Relaxed structures from a DFT study of an Al vacancy near the interface of SiO2 on the polar faces of Al0.25Ga0.75N

They can include metastable forms and reference structures, such as a clean host or a free molecule. Learned potentials proposed many of the starting structures, and made any amorphous part.

A periodic cell (Al39Ga118H12N150O146Si66, charge +3), relaxed in HSE06:
531
Lattice="11.0371 11.4701 0 -11.9201 11.4701 0 0.8757 -0.6175 24.9292" pbc="T T T"
N 1.853 20.287 0.445
N -2.97 7.112 0.49
N 2.333 8.807 0.459
N -3.421 18.626 0.493
N -6.895 11.03 0.573
N 4.634 11.043 0.596
N -2.057 4.128 0.699
N 3.31 5.69 0.74
N 0.183 6.413 0.719
N -6.075 7.894 0.663
N 5.434 7.904 0.705
N -2.517 15.605 0.712
N 2.85 17.171 0.716
N -0.282 17.899 0.707
N -0.67 9.499 0.841
N 0.608 14.857 0.849
N -5.674 16.331 0.786
N 5.803 16.337 0.754
N -1.163 21.014 0.85
N -1.102 1.114 0.932
N 1.054 3.369 0.862
N 7.79 10.3 0.856
N -10.042 11.866 0.871
N 1.452 11.867 0.873
N -4.687 13.372 0.894
N 6.791 13.355 0.875
N -3.72 10.268 0.987
N -1.52 12.641 0.968
N -7.761 14.14 0.981
N 3.7 14.145 0.955
Ga -1.166 7.661 1.231
Ga -4.284 8.386 1.24
Ga -7.404 9.267 1.211
Ga 4.119 9.278 1.219
Ga -1.625 19.167 1.23
Ga -0.304 4.668 1.342
Ga -3.441 5.353 1.253
Ga 1.942 7.008 1.271
Ga 7.23 8.493 1.307
Al -10.427 10.048 1.278
Al 1.099 10.037 1.269
Al -1.906 10.852 1.283
Ga 6.363 11.534 1.349
Ga -5.204 11.577 1.281
Ga -8.196 12.301 1.321
Ga 3.322 12.298 1.307
Ga -0.758 16.156 1.334
Ga -3.887 16.868 1.259
Ga 1.475 18.487 1.258
Ga 2.805 3.947 1.437
Al 5.031 6.151 1.394
Al 9.493 10.838 1.435
Ga 8.579 13.835 1.407
Ga -2.907 13.859 1.444
Ga 2.36 15.43 1.418
Al 4.57 17.608 1.363
Al 0.594 1.634 1.459
Al 0.191 13.127 1.462
Ga 5.474 14.613 1.5
Ga -6.001 14.624 1.562
N -1.195 7.702 3.218
N -4.318 8.426 3.23
N -7.371 9.194 3.2
N 4.128 9.209 3.227
N 1.131 9.968 3.199
N -1.973 10.788 3.25
N 1.529 18.467 3.249
N -1.643 19.179 3.214
N 0.666 21.441 3.201
N 0.631 1.634 3.323
N -0.295 4.677 3.292
N -3.434 5.43 3.25
N 5.025 6.189 3.3
N 1.988 6.995 3.265
N 7.171 8.469 3.261
Ga -3.786 10.251 3.297
N 9.452 10.783 3.312
N -5.163 11.53 3.292
N 6.345 11.546 3.304
N -8.19 12.312 3.282
N 3.305 12.311 3.286
N 0.218 13.108 3.327
N -0.747 16.144 3.286
N -3.878 16.904 3.258
N 4.57 17.671 3.271
N 2.828 3.977 3.376
N -2.954 13.845 3.407
N 8.539 13.862 3.353
N 5.477 14.662 3.415
N 2.378 15.456 3.355
N -5.969 14.615 3.496
Al -6.072 7.971 3.833
Ga -0.659 9.477 3.809
Ga 1.043 3.418 3.945
Ga -2.071 4.187 3.914
Al 3.278 5.729 3.916
Ga 0.187 6.46 3.869
Ga -2.947 7.193 3.868
Al 5.442 7.969 3.868
Al 2.413 8.739 3.873
Ga 7.671 10.261 3.911
Ga 4.594 11.004 3.913
Ga -9.967 11.786 3.88
Ga 1.54 11.784 3.863
Ga -1.56 12.589 3.875
Ga 9.89 12.579 3.924
Ga 3.692 14.113 3.937
Ga 0.606 14.911 3.933
Ga -2.521 15.679 3.917
Al -5.582 16.419 3.942
Al 5.882 16.429 3.908
Al 2.818 17.21 3.888
Ga -0.276 17.947 3.863
Ga -3.398 18.685 3.896
Al 1.94 20.215 3.878
Ga -1.131 20.962 3.857
Ga -6.931 10.986 3.97
Ga -4.695 13.245 4.017
Ga 6.778 13.327 3.963
Ga -7.795 14.093 3.961
N 3.245 5.745 5.821
N -2.945 7.262 5.836
N -6.087 8.01 5.762
N 5.432 8.011 5.783
N 2.432 8.724 5.806
N -0.667 9.5 5.778
N -7.04 10.946 5.838
N -10.016 11.822 5.826
N 1.521 11.802 5.818
N -1.547 12.613 5.833
N -5.576 16.41 5.842
N 5.887 16.446 5.814
N 2.781 17.216 5.798
N -0.261 17.921 5.841
N 1.936 20.172 5.81
N -1.144 20.981 5.81
N 1 3.447 5.879
N -2.024 4.211 5.866
N 0.19 6.459 5.851
N 7.63 10.305 5.872
N 4.613 10.999 5.882
N 9.871 12.584 5.861
N 6.753 13.307 5.901
N -7.797 14.104 5.909
N 3.679 14.116 5.881
N 0.568 14.931 5.87
N -2.465 15.701 5.87
N -3.39 18.712 5.853
N -4.679 13.192 6.073
Al 1.944 6.973 6.422
Al -7.371 9.278 6.419
Ga 9.437 10.78 6.441
Ga -8.213 12.267 6.438
Al 1.473 18.444 6.409
Ga 0.618 21.506 6.438
Ga 0.605 1.625 6.465
Ga 2.779 3.952 6.46
Al -0.284 4.696 6.45
Ga -3.386 5.407 6.509
Ga 5.018 6.245 6.507
Ga -1.15 7.738 6.465
Ga 7.187 8.51 6.498
Al 4.172 9.247 6.451
Ga 1.144 10.017 6.452
Ga -1.658 10.893 6.524
Al 6.337 11.553 6.481
Ga 3.291 12.306 6.477
Ga 0.269 13.131 6.466
Ga -2.799 13.933 6.488
Ga 8.542 13.856 6.452
Ga 5.462 14.644 6.482
Ga -6.071 14.671 6.542
Ga 2.356 15.426 6.451
Al -0.713 16.191 6.45
Ga -3.836 16.95 6.531
Ga 4.524 17.663 6.495
Ga -1.612 19.221 6.457
Ga -4.42 8.154 6.581
N -4.554 11.963 6.699
N -4.742 11.869 7.941
N -0.297 4.685 8.334
N 1.934 6.973 8.322
N -0.708 16.161 8.332
N 1.496 18.427 8.315
N 0.636 1.602 8.414
N 2.806 3.932 8.396
N -1.192 7.792 8.401
N -4.351 8.505 8.431
N -7.306 9.229 8.364
N 4.188 9.244 8.364
N -10.403 10.109 8.423
N 1.085 10.101 8.412
N -1.976 10.785 8.357
N 9.443 10.779 8.379
N 6.325 11.588 8.378
N -8.261 12.379 8.425
N 3.244 12.364 8.428
N 0.233 13.059 8.406
N -2.871 13.921 8.38
N 8.533 13.87 8.37
N 5.431 14.713 8.434
N 2.384 15.4 8.385
N -1.632 19.254 8.407
N -3.441 5.466 8.455
N -6.413 6.265 8.487
N 5.059 6.27 8.501
N 7.141 8.494 8.463
N -6.073 14.756 8.471
N -3.877 16.933 8.48
Ga 0.135 6.468 8.941
Ga 2.404 8.763 8.927
Ga -3.748 10.282 8.893
Al 3.687 14.154 8.939
Ga -0.313 17.955 8.947
Ga 1.893 20.205 8.92
Ga 1.025 3.407 9.04
Ga -2.056 4.168 9.017
Ga 3.277 5.699 9.038
Ga 7.665 10.296 9.002
Ga 4.573 11.052 9.03
Ga -1.567 12.623 9
Ga 9.858 12.582 8.972
Ga 6.769 13.387 9.021
Ga -4.661 13.581 9.019
Al -7.82 14.171 8.961
Ga 0.612 14.884 9.04
Ga -2.461 15.711 9.035
Ga 2.834 17.161 9.041
Ga -2.923 7.227 9.114
Ga -0.643 9.524 9.115
Ga -7.25 10.96 9.105
Al 1.542 11.847 9.059
Al -10.009 11.868 9.05
Al 5.881 16.427 9.136
Ga -3.397 18.739 9.111
Ga -1.148 21.025 9.079
Al -6.083 8.012 9.178
Al 5.431 8.029 9.156
Al -5.601 16.483 9.16
N -3.797 10.331 10.793
N -7.838 14.218 10.785
N 3.65 14.211 10.771
N -2.049 4.123 10.922
N 0.152 6.511 10.86
N 2.36 8.702 10.857
N 7.7 10.306 10.915
N -1.615 12.602 10.876
N 9.857 12.6 10.87
N -4.666 13.408 10.928
N -2.478 15.598 10.93
N -0.279 17.974 10.866
N 1.918 20.17 10.859
N 0.985 3.328 10.982
N 3.2 5.741 11.017
N -2.945 7.266 11.027
N -6.963 11.041 10.992
N 4.534 11.036 11.014
N -9.917 11.88 11.005
N 1.561 11.873 11.001
N 6.814 13.399 10.968
N 0.555 14.795 10.975
N 2.766 17.21 11.015
N -3.379 18.731 11.047
N -6.139 8.098 11.135
N 5.345 8.094 11.143
N -0.648 9.602 11.084
N -5.601 16.423 11.11
N 5.875 16.418 11.09
N -1.092 21.069 11.076
Al 1.873 6.971 11.195
Al 1.434 18.432 11.213
Ga -0.289 4.69 11.528
Ga -2.05 10.852 11.546
Ga -5.124 11.605 11.455
Ga 6.359 11.593 11.518
Ga 3.38 12.491 11.523
Al -2.886 13.868 11.546
Al 8.581 13.851 11.547
Ga -0.712 16.161 11.536
Al 0.538 1.558 11.56
Ga -4.265 8.566 11.63
Ga -10.311 10.072 11.568
Ga 1.198 10.072 11.615
Ga 9.43 10.85 11.561
Ga -8.125 12.521 11.565
Al 0.126 13.027 11.557
Ga -6.113 14.584 11.579
Ga 5.382 14.56 11.578
Ga 2.316 15.37 11.65
Ga 2.734 3.92 11.656
Ga -3.321 5.417 11.663
Ga 7.221 8.562 11.685
Al -7.546 9.334 11.694
Al 3.947 9.35 11.657
Ga -3.752 16.905 11.676
Ga -1.586 19.229 11.748
Ga 4.967 6.242 11.814
Ga -1.144 7.751 11.75
Ga 4.533 17.685 11.811
O -6.868 13.445 13.017
O 4.615 13.461 13.023
O -8.756 9.755 13.115
O 2.643 9.761 13.106
O 0.23 0.944 13.163
H 2.8 3.783 13.175
O -4.987 11.404 13.212
O -0.205 12.441 13.162
O -2.616 13.62 13.228
O 8.882 13.619 13.232
H 2.361 15.263 13.171
O -0.099 5.188 13.251
H -0.961 7.88 13.268
O 6.494 11.412 13.284
O -0.523 16.637 13.263
H -1.364 19.338 13.264
O -2.779 5.289 13.367
O 7.53 8.931 13.446
O -3.925 8.96 13.372
O -3.208 16.726 13.374
O 4.966 6.058 13.63
O -2.398 11.067 13.646
O 4.537 17.525 13.626
O 9.076 11.055 13.711
Si -1.62 12.579 13.936
Si 9.855 12.564 13.95
Si -3.981 10.438 13.987
Si 7.491 10.42 14.038
Si -1.398 5.26 14.193
Si -1.826 16.715 14.197
O 3.247 7.707 14.606
Si -6.733 13.746 14.642
Si 4.751 13.745 14.643
O 2.814 19.156 14.608
Si -8.458 9.27 14.701
Si 2.977 9.287 14.689
O -5.55 14.876 14.752
O 5.927 14.884 14.767
O -7.054 10.004 14.936
O 4.367 10.055 14.901
Si 4.116 6.372 14.965
Si 3.683 17.822 14.966
O -8.202 14.194 15.135
O 3.276 14.183 15.136
O -1.317 4.01 15.2
O 2.984 5.233 15.231
O -1.398 6.566 15.18
O -1.751 15.463 15.204
O 2.547 16.687 15.224
O -1.827 18.021 15.18
O -0.852 1.469 15.478
O -4.537 10.511 15.505
O -6.328 12.471 15.525
O 5.157 12.484 15.547
O -1.305 12.925 15.473
O 6.903 10.478 15.551
O 1.147 3.24 15.672
O 0.709 14.689 15.688
Si 2.675 3.757 15.821
O -9.577 9.549 15.827
O 1.861 9.551 15.823
Si 5.357 10.916 15.849
Si 2.238 15.212 15.824
O -3.736 5.59 15.883
Si -6.086 10.915 15.855
O -4.179 17.065 15.869
Si -0.417 2.962 16.004
Si -0.857 14.416 16.011
Si -4.814 15.556 16.049
Si 6.669 15.547 16.063
O -6.455 6.579 16.331
O 5.015 6.6 16.33
Si -2.547 6.666 16.296
Si -2.985 18.138 16.285
O -2.857 8.261 16.54
O 8.641 8.265 16.517
O -0.988 21.11 16.642
O -0.578 9.651 16.666
O -3.801 14.494 16.722
O 7.689 14.491 16.731
O 5.47 15.744 17.135
O -6.022 15.755 17.11
Si 0.95 9.389 17.176
Si 0.532 20.856 17.171
Si 9.482 9.386 17.347
O 4.873 10.567 17.338
O 2.953 3.794 17.387
Si -2.023 9.385 17.373
O -6.532 10.584 17.356
O 2.525 15.263 17.387
O -0.867 3.068 17.564
O 8.626 10.74 17.616
O -1.318 14.518 17.567
Si 5.564 5.773 17.654
O -2.028 6.168 17.745
O -2.897 10.726 17.65
Si 5.131 17.235 17.663
O -2.479 17.637 17.737
O 1.069 7.928 17.909
O 0.648 19.399 17.916
Si -2.42 2.968 18.07
Si -2.876 14.439 18.064
O -10.047 10.531 18.243
O 1.416 10.526 18.253
O -4.573 6.275 18.485
O 6.897 6.275 18.477
O 4.367 5.635 18.718
O 3.934 17.105 18.726
Si 3.114 4.606 18.752
Si 2.681 16.074 18.752
O -2.036 20.38 18.845
Si -3.067 5.772 18.923
O -1.609 8.917 18.874
Si -6.539 11.009 18.918
Si 4.935 11.003 18.894
Si 8.036 11.503 18.942
O -3.07 13.06 18.855
O 8.431 13.056 18.857
Si -3.517 17.243 18.917
O 1.809 5.534 18.994
Si -3.457 11.511 18.977
O 1.376 17 18.988
O -2.912 4.161 19.067
O 6.464 11.383 19.146
O 4.052 12.349 19.114
O -7.431 12.352 19.115
O -3.366 15.631 19.057
O -5.021 11.386 19.228
Si 1.375 7.065 19.274
Si 0.934 18.526 19.28
O 3.392 3.422 19.803
O -7.037 9.717 19.783
O 4.461 9.717 19.782
Si -10.235 11.089 19.767
Si 1.254 11.085 19.779
O 2.954 14.89 19.803
O 2.107 1.165 19.975
O 2.604 7.807 20.008
O 1.669 12.633 19.979
O 2.155 19.267 20.033
Si -8.333 13.317 20.076
Si 3.151 13.314 20.073
Si -1.526 9.849 20.204
Si 9.951 9.835 20.181
O -0.268 10.847 20.233
O 11.195 10.854 20.197
O -2.588 6.5 20.28
O 0.085 6.925 20.271
O -2.798 10.819 20.288
O 8.663 10.787 20.254
O -3.034 17.957 20.278
O -0.359 18.358 20.264
Si -8.214 9.096 20.714
Si 3.283 9.092 20.706
O -9.332 10.256 20.814
O 2.168 10.256 20.819
Si -1.311 7.14 21.042
Si -1.753 18.588 21.041
O -1.902 20.178 21.318
O -1.479 8.728 21.355
O -7.57 13.358 21.5
O 3.914 13.357 21.495
O -6.109 11.224 22.088
O 5.359 11.208 22.099
O 3.661 8.636 22.229
O -7.833 8.666 22.247
O -1.382 6.461 22.547
Si -6.674 12.629 22.599
Si 4.814 12.624 22.589
O -1.83 17.913 22.552
O -5.299 8.607 23.14
O 5.375 4.191 23.244
O 6.147 8.618 23.195
O 4.925 15.66 23.24
O 1.122 18.763 23.247
O 0.008 4.281 23.301
O 1.589 7.289 23.271
O -0.439 15.722 23.317
O -1.277 1.914 23.392
O -2.676 4.136 23.429
O 2.777 4.667 23.37
O -4.084 6.229 23.382
O -5.486 13.396 23.403
O -1.737 13.365 23.405
O 6.006 13.404 23.375
O -3.138 15.559 23.422
O 2.314 16.145 23.351
O -4.519 17.703 23.415
O 1.55 0.869 23.52
Si 2.749 8.344 23.55
Ga -5.501 10.333 23.507
Ga 6.036 10.361 23.524
O 1.106 12.289 23.501
O 4.223 18.068 23.528
Si 2.255 19.838 23.546
O 4.677 6.599 23.568
O 8.733 8.309 23.587
O 10.347 10.329 23.645
O 7.776 10.891 23.594
Ga 1.224 5.548 23.683
Si -2.519 6.668 23.67
O -2.74 8.278 23.679
O -9.475 9.848 23.69
O 2.051 9.826 23.704
O -3.746 10.851 23.709
O -7.787 12.105 23.737
O 3.692 12.121 23.735
Ga -4.896 15.167 23.747
Ga 6.589 15.172 23.72
Ga 0.755 17.026 23.673
Si -2.961 18.194 23.676
Si -1.251 3.454 23.81
Si -5.338 7.204 23.81
Si -1.713 14.914 23.819
Si 3.763 16.53 23.84
Ga -0.198 0.578 23.872
Si 4.222 5.058 23.865
Si 6.157 7.213 23.856
O -1.159 10.329 23.911
Ga -0.628 12.08 23.91
Si 8.875 9.834 24.014
Si -9.201 11.401 24.039
Si 2.299 11.386 24.037
Si -2.651 9.795 24.113
H 0.203 8.925 24.747
H 1.961 2.734 24.767
H 7.63 12.705 24.781
H -3.849 12.771 24.8
H 1.514 14.23 24.754
H -0.343 20.499 24.76
H -6.758 13.566 24.899
H 4.674 13.564 24.872
